r²SCAN+rVV10 predicts that Pt3BrCl5 (Cm) has a magnetic moment of 0.00 μB/atom.
r²SCAN+rVV10 predicts that monoclinic LiOH·H₂O (C2/m) has a density of 1.59 g/cm³, an energy above competing phases of -20 meV/atom and a cohesive energy of 3.78 eV/atom. Experiment gives LiOH·H2O (C2/m) a density of 1.51 g/cm³ (monoclinic).
DFT (r2SCAN) gives rhombohedral UIrO₆ (R-3) a largest atomic moment of 0.89 μB, a magnetisation of 0.00 T, a size of the spin polarisation at Fermi level of 0.0 % and a lead of parallel spins over the best other order of -127 meV per magnetic atom.
DFT (r2SCAN) predicts that tetragonal CsFeZnP₂ (I-4m2) has a density of 4.49 g/cm³, an energy above competing phases of 23 meV/atom and a cohesive energy of 3.20 eV/atom.
DFT-PBE gives tetragonal Ta₃WOs₄B₂ (P4/mbm) a density of 17.95 g/cm³, an energy above competing phases of 83 meV/atom, a cohesive energy of 8.22 eV/atom and a states at Fermi level of 0.30 per eV per atom.
r²SCAN+rVV10 gives monoclinic B₃O₄F (Pc) a formation energy of -2.61 eV/atom.
DFT (r2SCAN) gives C38-type MnAlGe a largest atomic moment of 2.56 μB, a magnetisation of 0.62 T, a size of the spin polarisation at Fermi level of 45 % and a lead of parallel spins over the best other order of 24.4 meV per magnetic atom. As measured, it has an ordered moment of 1.7 μB (Cu2Sb type, for Mn, M(I) site) and a saturation magnetisation of 0.369 T (tetragonal, single crystal, 298 K, magnetization curves).
hybrid DFT (HSE06) predicts that K2SbAs3Te2 (P-1) has a calculated least direct gap of 1.47 eV and a calculated band gap with spin-orbit coupling of 1.43 eV.
DFT (r2SCAN) gives ScCuC (F-43m) a magnetic moment of 0.00 μB/atom.
DFT (r2SCAN) predicts that tetragonal KBa₄PbGe₂ (I4/mcm) has a density of 4.77 g/cm³, an energy above competing phases of 26 meV/atom, a cohesive energy of 3.06 eV/atom and a states at Fermi level of 0.31 per eV per atom.
r²SCAN+rVV10 predicts that orthorhombic RbB₃O₅ (P2₁2₁2₁) (NM calculation) has a shear modulus of 20.6 GPa and a Young's modulus of 49.9 GPa.
the RPA on the volume (on PBEsol's orbitals) predicts that rhombohedral NaBiGa₂O₆ (R3) has a volume by the RPA of 11.37 Å³ per atom.
r²SCAN+U gives tetragonal MgFeSi₂O₆ (I4/m) a largest atomic moment of 3.47 μB, a magnetisation of 0.00 T and a lead of parallel spins over the best other order of -11 meV per magnetic atom.
r²SCAN+U+rVV10 predicts that rhombohedral CoNbCl₆ (R3) has a volume of 23.6 Å³/atom.
hybrid DFT (HSE06) gives orthorhombic Cs₅S₂Cl (P2₁2₁2₁) a calculated least direct gap of 3.13 eV.
DFT (r2SCAN) gives orthorhombic Li₂Pd₅F₁₂ (Immm) a largest atomic moment of 1.32 μB, a magnetisation of 0.00 T and a lead of parallel spins over the best other order of -123 meV per magnetic atom.